Computed values

r2SCAN meta-GGA predicts that a Pt$_{2}$In$_{3}$(10$\bar{1}$0) slab (space group P$\bar{3}$m1, no. 164) (thickness t = 11.8 Å) has a surface formation energy of 1.28 J m-2. r2SCAN meta-GGA gives Nb at the Si position in beta-K2SO4-type Ba$_{2}$SiO$_{4}$ (1 of 4 replaced) an a-axis length of 7.533 Å, a unit-cell parameter b of 5.869 Å, a c-axis length of 10.60 Å, an average nearest-neighbor distance at the 4-coordinate dopant site of 1.896 Å and a relative change in volume per atom of 4.650 %. DFT-LDA predicts that a neutral Cd vacancy (site 1 of 2) in Cd2Zn3S5 (space group Cm) (30-atom cell) has a theoretical widest DOS gap near the Fermi level E$_{F}$ of 1.387 eV and a theoretical energy separation between the highest filled and lowest empty states of 0.000 eV. r2SCAN meta-GGA gives LaY2ScIn4 (space group R-3m) a near-Fermi-level density of states (DOS, window half-width ≈ 0.4 eV) of 0.641 states/eV per atom. HSE06 hybrid DFT predicts that Zn substituting for Al in NiAl (space group I41/amd) (1 in 18) has a substitution energy E$_{sub}$ of 0.85 eV. DFT-LDA predicts that RbCdBiBr$_{2}$Cl$_{4}$ (space group C2, no. 5) has an E$_{form}$ of -1.37 eV/atom. r²SCAN+SOC gives GeSi13 (space group P1) a theoretical widest DOS gap near the Fermi level E$_{F}$ of 0.728 eV and a theoretical energy separation between the highest filled and lowest empty states of 0.728 eV. optPBE-vdW predicts that a Hf$_{2}$CoNi$_{6}$(001) slab (space group C2/m, no. 12) (thickness t = 11.9 Å) (remark: doubtful: it includes the strain energy of another functional's geometry) has a surface formation energy of 2.28 J m-2. DFT (PBEsol) gives Cs$_{2}$SrZn$_{2}$S$_{4}$ (space group C2/m, no. 12) an E$_{form}$ of -1.29 eV/atom. DFT-LDA predicts that Ru at the Si position in ε-FeSi-type NiSi (1 of 16 replaced) (remark: doubtful: it includes the strain energy of another functional's geometry) has a substitution energy E$_{sub}$ of -0.81 eV. HSE06 hybrid DFT predicts that N at the Se position (next to 1 Ag, 2 Sc and 1 Zr) in ScAgZrSe$_{4}$ (space group Imma, no. 74) (1 of 32 replaced) has a substitution energy E$_{sub}$ of 1.96 eV. r2SCAN meta-GGA predicts that the (11-20) surface of LiBaP (space group P-6m2) (17.5 Å film) has a theoretical E$_{g}$^dir of 0.956 eV.